At the DD-r2SCANH level, alpha-quartz germania (-1% [0001] uniaxial strain) shows a theoretical Eg (direct) of 7.561 eV. Experimentally, unstrained GeO2 (hexagonal, quartz type, P3121) has a band gap of 6.6 eV.
At the LDA level, In4ZnP4Se (space group No. 160) (ε_biax = +2.4% in the (0001) plane, all other strains zero) shows a theoretical Eg (direct) of 0.281 eV.
According to HISS, C6H10Cl4N4Pd (space group No. 2) has a theoretical Eg (direct) of 4.463 eV.
According to HSE06+D3(BJ), Mo3Se4Te2 (space group P-6m2) has a theoretical Eg (direct) of 1.027 eV.
At the r2SCAN level, gallium niobate (space group No. 12) (+1.5% uniaxial deformation along [100], cell otherwise fixed) shows a theoretical Eg (direct) of 4.265 eV.
At the DD-RSH-CAM level, C22H15I2O6P (space group No. 1) shows a theoretical Eg (direct) of 5.194 eV.
At the r2SCAN level, ordered Mg0.5Cd0.5Se (space group No. 115) shows a theoretical Eg (direct) of 2.048 eV.
According to revTPSS, Sn4LiKCl10 (space group No. 97) has a theoretical Eg (direct) of 2.989 eV.
According to LDA, Al2Sr2O5 (space group No. 71) has a theoretical Eg (direct) of 2.257 eV.
According to HSE06, NiK2H4 (space group No. 139) (shear strain of +0.75% between the [001] and [100] directions) has a theoretical Eg (direct) of 3.149 eV, a strain energy Es of 0.028 meV per atom and a shear stress of 0.056 GPa.
At the r2SCAN50 level, SbAlCl6 (space group No. 12) (-0.5% (010) biaxial strain) shows a theoretical Eg (direct) of 7.132 eV.
At the HSE06 level, Co2LiIO6 (space group No. 146) (ε_biax = +1.5% in the (10-10) plane, all other strains zero) shows a theoretical Eg (direct) of 2.269 eV and an average in-plane stress (tensile positive) of 4.728 GPa.